{"compound": "ordered GaAs0.5Sb0.5", "space_group": "P3m1, trigonal", "method": "mTASK", "calculated band gap [eV]": 0.0, "experiment": "GaAs0.5Sb0.5 (alloy, F-43m): band gap 0.81 eV"}